Calculated properties

crystal & symmetry & system & observed & theory & refractive index n at 589 nm with electron-hole interaction \\
\hline
O$_6$ScY$_3$ & R$\bar{3}$, no. 148 & uniaxial [0001] strain of +1.5% & - & HSE06+BSE & 2.059 \\
C7H4BrNS & P21 & at 4.5 GPa & - & G0W0+BSE & 2.166 \\
orthorhombic N$_2$SiZn & Pna2$_1$, no. 33 & +4.5% shear deformation between [001] and [100] & N2SiZn (Pna21): refractive index 2.18 (film, at 676.4 nm, in the basal plane, TM guided mode, assumed to be n_y) & HSE06+BSE & 2.301 \\
Ca$_2$CdO$_3$ & C2/m, no. 12 & - & - & HSE06+BSE & 2.090 \\
HP3-S$_2$Si & - & 1.5 GPa & - & HSE06+BSE & 2.465 \\
MgS$_2$Zn & Pmc2$_1$, no. 26 & uniaxial [010] strain of -2.4% & - & HSE06+BSE & 2.403 \\
beta-NOTa & - & 20 GPa & - & HSE06+BSE & 2.942 \\
O$_3$PbZr & P2$_1$/m, no. 11 & - & O3PbZr (Pbam): refractive index 2.18 (at 589 nm, middle principal value) & HSE06+BSE & 2.643 \\
Cd2Zr3O8 & C2/m & - & - & HSE06+BSE & 2.172 \\
ilmenite CdO$_3$Sn & - & - & - & G0W0+BSE & 2.096 \\
Ba$_3$GeO$_5$ & P$\bar{4}$3m, no. 215 & - & Ba3GeO5 (tetragonal): refractive index 1.91 (at 589 nm, greatest principal value) & G0W0+BSE & 1.895 \\
CaO$_2$Zn & Pmmn, no. 59 & - & - & HSE06+BSE & 2.102 \\
CaO$_4$SnSr & Cmcm, no. 63 & - & - & evGW0+BSE & 1.973 \\
BBaGaO$_4$ & Pnma, no. 62 & - & - & G0W0+BSE & 1.903 \\
Mg$_4$O$_5$Sr & C2/m, no. 12 & under biaxial strain of +4.5% in the (001) plane & - & HSE06+BSE & 1.896 \\
CdF$_6$Tl$_2$Zn & P4/mmm, no. 123 & 3 GPa & - & HSE06+BSE & 1.937 \\